Computed values

formula & space group & functional & theoretical density [g/cm^3] & energy relative to the most stable decomposition products [meV/atom] & E_coh [eV per atom] \\
\hline
Pd2F5 & P-1 & DFT-r2SCAN & 5.49 & 40 & 3.21 \\
MgAgAs-type ScAuSn & - & DFT-r2SCAN & 8.87 & -165 & 4.39 \\